DFT results

According to DFT-r2SCAN, ZrTi₃In₂N₂ (P3m1, no. 156) has a modulus of rigidity of 97.0 GPa, a Young's modulus of elasticity of 239 GPa, a Poisson's ratio of 0.23, a ρ_calc of 6.76 g cm⁻³, a bulk modulus B of 148 GPa and an elastic anisotropy index Aᵁ of 0.01.
According to DFT-r2SCAN, Y2Pd4InAl (P-3m1) has a modulus of rigidity of 35.5 GPa, a Young's modulus of elasticity of 96.4 GPa, a Poisson's ratio of 0.36, a ρ_calc of 7.94 g cm⁻³, a bulk modulus B of 110 GPa and an elastic anisotropy index Aᵁ of 0.13.
At the DFT-r2SCAN level, Mg₈PtGe₂ (C2/m, no. 12) shows a modulus of rigidity of 26.1 GPa, a Young's modulus of elasticity of 67.6 GPa, a Poisson's ratio of 0.30, a ρ_calc of 4.12 g cm⁻³, a bulk modulus B of 54.7 GPa and an elastic anisotropy index Aᵁ of 0.83.
At the DFT-r2SCAN level, ZrNb₃C₄ (Cmmm, no. 65) shows a modulus of rigidity of 206 GPa, a Young's modulus of elasticity of 500 GPa, a Poisson's ratio of 0.21, a ρ_calc of 7.45 g cm⁻³, a bulk modulus B of 291 GPa and an elastic anisotropy index Aᵁ of 0.14.
According to DFT-r2SCAN, SrRh₆B₄ (P6/mmm, no. 191) has a modulus of rigidity of 93.3 GPa, a Young's modulus of elasticity of 241 GPa, a Poisson's ratio of 0.29, a ρ_calc of 8.04 g cm⁻³, a bulk modulus B of 192 GPa and an elastic anisotropy index Aᵁ of 0.20.
According to r2SCAN+U, Ca₂Fe₃Sb(PO₄)₆ (R3, no. 146) has a modulus of rigidity of 56.1 GPa, a Young's modulus of elasticity of 143 GPa, a Poisson's ratio of 0.28, a ρ_calc of 3.35 g cm⁻³, a bulk modulus B of 107 GPa and an elastic anisotropy index Aᵁ of 0.06.
At the DFT-r2SCAN level, MgRuCuSn (F-43m, no. 216) shows a modulus of rigidity of 36.1 GPa, a Young's modulus of elasticity of 99.5 GPa, a Poisson's ratio of 0.38, a ρ_calc of 8.19 g cm⁻³, a bulk modulus B of 134 GPa and an elastic anisotropy index Aᵁ of 8.8.
At the DFT-r2SCAN level, ZnF₃ (Pm-3m, no. 221) shows a modulus of rigidity of 40.0 GPa, a Young's modulus of elasticity of 105 GPa, a Poisson's ratio of 0.31, a ρ_calc of 3.72 g cm⁻³, a bulk modulus B of 93.9 GPa and an elastic anisotropy index Aᵁ of 2.8.